Computed values

Crystal & Space group & Theory & Result \\
\hline
Br$_{6}$LiMnSr & P312, #149 & r2SCAN+U+rVV10 & net magnetic moment 0.44 μB/atom \\
Al$_{5}$MgS$_{8}$ & F$\bar{4}$3m, #216 & r2SCAN & formation energy -1.22 eV/atom \\
Cu8ZnIn3 & R3m & r2SCAN & volume 14.2 Å³/atom \\
Mo$_{2}$NbVW$_{4}$ & P$\bar{4}$m2, #115 & r2SCAN & interband ε2 (0.5 eV) 30; interband ε2 (0.75 eV) 29; interband ε2 (1 eV) 34; interband ε2 (1.25 eV) 34; interband ε2 (1.5 eV) 32; interband ε2 (2 eV) 24 \\
Ca2Cu7Ga & P-4m2 & r2SCAN & interband ε2 (0.5 eV) 110; interband ε2 (0.75 eV) 60; interband ε2 (1 eV) 42; interband ε2 (1.25 eV) 22; interband ε2 (1.5 eV) 16; interband ε2 (2 eV) 8.0 \\
GeSc$_{6}$Te$_{5}$ & C2/m, #12 & r2SCAN & colour CIELAB (L*) 62; colour CIELAB (a*) -3; colour CIELAB (b*) 0.00; colour CIELAB (C*) 3 \\
ScTi$_{2}$Zr$_{3}$ & P$\bar{6}$2m, #189 & r2SCAN & interband ε2 (0.5 eV) 47; interband ε2 (0.75 eV) 66; interband ε2 (1 eV) 52; interband ε2 (1.25 eV) 38; interband ε2 (1.5 eV) 34; interband ε2 (2 eV) 26 \\
LaRh(BO3)2 & R-3 & r2SCAN & mean Bader charge (La) 2.29 e; mean Bader charge (Rh) 1.48 e; mean Bader charge (B) 2.41 e; mean Bader charge (O) -1.43 e \\
Ga$_{21}$Ni$_{10}$Tb$_{4}$ & C2/m, #12 & r2SCAN & nearest neighbours (Ni–Ga) 2.34 Å; nearest neighbours (Tb–Ga) 2.86 Å \\
Co$_{2}$Ge$_{3}$O$_{8}$ & C2/m, #12 & r2SCAN+U & volume 10.5 Å³/atom \\
ClLuO & R$\bar{3}$m, #166 & HSE06 & theoretical least direct gap 6.35 eV; theoretical band gap with spin-orbit coupling 6.02 eV \\
Au$_{4}$Sc$_{2}$SnZn & R$\bar{3}$m, #166 & r2SCAN & interband ε2 (0.5 eV) 70; interband ε2 (0.75 eV) 53; interband ε2 (1 eV) 44; interband ε2 (1.25 eV) 35; interband ε2 (1.5 eV) 28; interband ε2 (2 eV) 16 \\